wurtzite gallium mononitride (space group P63mc, #186), F–Ca complex (F_i–Ca_Ga), charge -1, spin 1/2, about C1 symmetry, nucleus: N with 4 Ga at 1.94 to 1.96 Å, 2.72 Å from the atom with the most spin / r2SCAN on HSE06 geometries (remark: the sign means little, as η is near 1) / ¹⁴N NQCC: -0.23 MHz
2H-aluminium nitride, Mg–Hf complex (Mg_Al–Hf_Al), charge -1, spin 1/2, about Cs symmetry, nucleus: N with 4 Al at 1.87 to 1.91 Å, 3.66 Å from the atom with the most spin, mean of 2 alike / r2SCAN on HSE06 geometries / ¹⁴N NQCC: -0.13 MHz / atomic spin population (Voronoi partitioning): 0.038 electrons